Calculated properties

When neutral antisite Ru on the La sublattice (RuLa) (site 1 of 7) in monoclinic PdRuLa7Te2 (Cm, No. 8) (supercell of 33 atoms) is calculated with LDA, the mean outward NN displacement Δr around the defect is -0.391 Å and the largest atomic shift in the host crystal is 0.794 Å.
We ran PBE on a neutral Sn vacancy in Na2CoSnO4 (C2/m) (32-atom cell) and found that its mean outward NN displacement Δr around the defect is 0.259 Å and its largest atomic shift in the host crystal is 0.343 Å.
When a neutral Zn-site vacancy (VZn) (site 1 of 4) in trigonal Zn2CdS3 (P3m1, No. 156) (supercell of 36 atoms) is calculated with PBE, the mean outward NN displacement Δr around the defect is -0.004 Å and the largest atomic shift in the host crystal is 0.213 Å.
When a neutral N-site vacancy (VN) (site 3 of 4) in monoclinic Ge2SiN4 (P2_1/m, No. 11) (supercell of 28 atoms) is calculated with r²SCAN, the mean outward NN displacement Δr around the defect is -0.076 Å and the largest atomic shift in the host crystal is 0.083 Å.
We ran PBE on a neutral In vacancy in InGaO3 (R-3) (40-atom cell) and found that its mean outward NN displacement Δr around the defect is 0.139 Å and its largest atomic shift in the host crystal is 0.196 Å.
We ran r²SCAN on a neutral Zn-site vacancy (VZn) in spinel SnZn2O4 (supercell of 28 atoms) and found that its mean outward NN displacement Δr around the defect is 0.166 Å and its largest atomic shift in the host crystal is 0.257 Å.
We ran rev-vdW-DF2 on neutral antisite Se on the Ta sublattice (SeTa) in hexagonal TaWSe4 (P-6m2, No. 187) (supercell of 24 atoms) and found that its mean outward NN displacement Δr around the defect is 0.121 Å and its largest atomic shift in the host crystal is 0.153 Å.
We ran PBEsol on neutral antisite Zn on the Pb sublattice (ZnPb) in tetragonal PbZnPdRu (P4mm, No. 99) (supercell of 32 atoms) and found that its mean outward NN displacement Δr around the defect is -0.063 Å and its largest atomic shift in the host crystal is 0.120 Å.
We ran PBEsol on neutral antisite Al on the As sublattice (AlAs) (next to 4 In) in monoclinic Al2GaIn2As5 (Cm, No. 8) (supercell of 30 atoms) and found that its mean outward NN displacement Δr around the defect is 0.004 Å and its largest atomic shift in the host crystal is 0.166 Å.
We ran PBE on a neutral Si vacancy (site 3 of 4) in GeSi2 (P-1) (24-atom cell) and found that its mean outward NN displacement Δr around the defect is -0.125 Å and its largest atomic shift in the host crystal is 0.488 Å.
When a neutral W-site vacancy (VW) (next to 1 Se, 5 Te and 2 W) in monoclinic Mo2W2SeTe7 (Pm, No. 6) (supercell of 24 atoms) is calculated with r2SCAN+rVV10, the mean outward NN displacement Δr around the defect is 0.040 Å and the largest atomic shift in the host crystal is 0.485 Å.
We ran PBE on a neutral Cu vacancy (site 1 of 3) in SnCuO2 (Pm) (24-atom cell) and found that its mean outward NN displacement Δr around the defect is 0.124 Å and its largest atomic shift in the host crystal is 0.227 Å.
We ran PBEsol on a neutral Ti-on-Ta antisite in TiTaSi4 (Amm2) (30-atom cell) and found that its mean outward NN displacement Δr around the defect is -0.029 Å and its largest atomic shift in the host crystal is 0.037 Å.
We ran PBEsol on a neutral Mg-on-Ni antisite (3-fold site) in Mg3Ni20B6 (Fm-3m) (29-atom cell) and found that its mean outward NN displacement Δr around the defect is 0.136 Å and its largest atomic shift in the host crystal is 0.266 Å.
We ran PBEsol on a neutral Sb vacancy (next to 3 Al and 1 In) in In2AlSb3 (P3m1) (24-atom cell) and found that its mean outward NN displacement Δr around the defect is -0.379 Å and its largest atomic shift in the host crystal is 1.399 Å.
When neutral antisite Sb on the In sublattice (SbIn) in trigonal Al2InSb3 (P3m1, No. 156) (supercell of 24 atoms) is calculated with LDA, the mean outward NN displacement Δr around the defect is 0.156 Å and the largest atomic shift in the host crystal is 0.305 Å.